Simulation summary

r2SCAN run on orthorhombic Sc3FeC3 in Cmcm, orthorhombic, neutral scandium vacancy (site 1 of 2), 28-atom supercell, referenced to the pure elements (remark: doubtful: it includes the strain energy of another functional's geometry) finished: ΔE_f = 4.5 eV
r2SCAN run on Nb4AgSnC2 in P-6m2, (11-20) surface, 6.3 Å film finished: mean nearest-neighbour distance = 2.270 Å, film thickness measured between the outermost atomic centers = 5.552 Å, minimum atomic pair distance r_min = 2.051 Å
MS-PBEl run on hexagonal Pt2B in P6_3/mmc, hexagonal, bromine incorporated on the boron sublattice, substitution level 1/8 finished: DOS near E_F (about ±0.4 eV) = 0.465 states/eV per atom
PBEsol run on orthorhombic La4Pt3Au in Pmm2, orthorhombic, neutral lanthanum vacancy (next to 7 Pt), 32-atom simulation cell finished: DOS near E_F (about ±0.4 eV) = 0.728 states/eV per atom
rMS-RPBEl run on orthorhombic La5Ir2Sb in Fmmm, orthorhombic, bismuth incorporated on the antimony sublattice, substitution level 1/4 finished: DOS near E_F (about ±0.4 eV) = 0.894 states/eV per atom
r2SCAN run on cubic LaYAgCu in F-43m, cubic finished: DOS near E_F (about ±0.2 eV) = 0.692 states/eV per atom, mean magnitude of the group velocity on the Fermi surface = 4.317 10⁵ m/s
PBEsol+DMFT run on CsCl-type CoSi, gold incorporated on the cobalt sublattice, 3.7% Au doping finished: largest screened d-shell local moment in the paramagnetic phase = 0.254 μ_B, maximum equal-time d-shell moment = 1.319 μ_B
vdW-DF2 run on rhombohedral InCr3VTe8 in R3m, rhombohedral, neutral tellurium vacancy (next to 3 Cr and 1 In), 26-atom supercell, referenced to the pure elements (remark: doubtful: it includes the strain energy of another functional's geometry) finished: ΔE_f = 0.5 eV
rVV10+SOC run on tetragonal Co2NiGa in P4/mmm, tetragonal finished: calculated bandgap energy = 0.0 eV
HSE06 run on monoclinic In2Ga2PAs3 in Pm, monoclinic finished: calculated maximum gap around the Fermi energy = 0.854 eV, calculated E_gap (HOMO-LUMO) = 0.854 eV
mBJ run on SbAs3N4O4 in P1 finished: m_h* (harmonic average over directions) = 2.946 m_0
HSE06 run on Ag2GeSTe2 in Cmc21, (100) surface, 19.5 Å film finished: E_vac − E_CBM = 4.4 eV
HSE06 run on trigonal SrLaCu2As2 in P-3m1, trigonal, neutral strontium on the lanthanum site, 24-atom simulation cell finished: DOS near E_F (about ±0.4 eV) = 0.267 states/eV per atom
PBEsol run on monoclinic Ba4Sr3MgSi4 in Pm, monoclinic finished: E_f = -0.4 eV/atom
HISS run on ScZr2Zn6, thin film exposing the (10-10) face, film thickness ca. 13 Å, Miller–Bravais indices {11-20} in the hexagonal parent, Li substitution at the outermost Zn positions finished: work function φ = 4.2 eV
r²SCAN+SOC run on monoclinic HfTiMoSi6 in P2, monoclinic, neutral hafnium on the molybdenum site, 36-atom supercell, referenced to the pure elements (remark: doubtful: it includes the strain energy of another functional's geometry) finished: ΔE_f = 0.1 eV